NiCoTiSi6 (I4mm), +3% uniaxial deformation along [100]; CHGNet 0.3.0 (machine-learned potential); E_strain 3.552 meV/atom; uniaxial stress σ (positive in tension) 2.649 GPa
PtCu2Al (Cmmm); DFT-PBE; mass density 10.58 g cm⁻³; average nearest-neighbor distance ⟨dNN⟩ 2.592 Å; length of lattice vector a 5.183 Å; lattice parameter b 7.426 Å; cell parameter along the c axis 2.848 Å; average nearest-neighbor distance at the 12-coordinate Pt site 2.690 Å
Zn5AuAgMg5 (Pm), biaxially strained by -1% in the (010) plane; DFT-PBEsol (remark: doubtful: the average over energy may be far from the value at the Fermi level itself, and can even change the other way); electronic DOS in a window of about ±0.4 eV centered on the Fermi energy 0.334 states/eV per atom
Ag2MgSiS4 (I-4), biaxially strained by +1.5% in the (001) plane; DFT-PBEsol; volume per atom 21.2 A^3/atom
CuPrO2 (R-3m), -2% uniaxial deformation along [1-100]; DFT-PBE (remark: doubtful: the cells may be in different spin or electronic states, so their differences needn't come from the stated change); electronic DOS in a window of about ±0.2 eV centered on the Fermi energy 1.001 states/eV per atom; average Fermi velocity 0.574 10⁵ m/s; E_strain 0.353 meV/atom
Sn3CdO4 (P4mm), in the MgSn3O4 lattice; DFT (LDA) (remark: doubtful: the gap is so narrow that the bands may be inverted); conduction-band effective mass 0.83 m_e
tribarium tungstate (R-3); DFT-r2SCAN; theoretical band gap 3.42 eV
Sn3ZrS7Te (R3m); SevenNet-0 (machine-learned potential); ΔHf -0.63 eV/atom
Li2Na (Fd-3m), under an applied pressure of 2.5 GPa; LDA+SOC; electronic DOS in a window of about ±0.2 eV centered on the Fermi energy 0.471 states/eV per atom
carborundum (P6_3/mmc); r2SCAN+D3(BJ) (remark: doubtful: it includes the strain energy of another functional's geometry); energy difference ΔE with respect to the Cm phase 521.8 meV/atom
palladium monosilicide (P2_13); DFT (LDA); ΔHf -0.45 eV/atom; vs experiment: PdSi (Pnma): formation enthalpy -57.8 kJ/mol
Ti4TaC5 (R-3m), biaxially strained by -0.75% in the (0001) plane; PET-MAD-S 1.6 (machine-learned potential); volume per atom 10.3 A^3/atom
YGaN2 (R-3m); PET-OMAD-S+D3(BJ) (machine-learned potential) (remark: without LO-TO splitting); top zone-centre optical mode 588 cm^-1
ordered Mg0.5Zn0.5O (P3m1), -0.8% uniaxial deformation along [11-20]; DFT-PBE; volume per atom 12.2 A^3/atom
GaTaCl8 (P2); DFT-PBE; theoretical minimum direct band gap 2.766 eV
Sn5CdS6 (Pm), biaxially strained by -0.75% in the (010) plane; DFT (LDA); conduction-band effective mass 0.40 m_e
AgLi2Cl3 (Immm); DFT-PBEsol; volume per atom 17.9 A^3/atom
RuBiO3 (R3c); CHGNet 0.3.0 (machine-learned potential) (remark: doubtful: it relaxed to a cell whose proportions differ from the given one's by over 8%); incompressibility 127 GPa
AlCo2Mo (P4/mmm), in the TiCo2Al lattice; DFT-PBEsol; incompressibility 244 GPa
NaSbTe2 (P4/mmm); DFT-r2SCAN; volume per atom 30.1 A^3/atom
elemental gallium (Cmce); PBE+D3; electronic DOS in a window of about ±0.2 eV centered on the Fermi energy 0.212 states/eV per atom
Ru3Cu3Al2 (R-3m); DFT-PBEsol; ΔHf -0.09 eV/atom
InAgHf2 (P4mm); PET-OMat-S (machine-learned potential); incompressibility 86 GPa
ordered KTa0.5Nb0.5O3 (Pmm2); DFT-PBEsol; theoretical band gap 1.90 eV; vs experiment: KTa0.5Nb0.5O3 (alloy): band gap 3.6 eV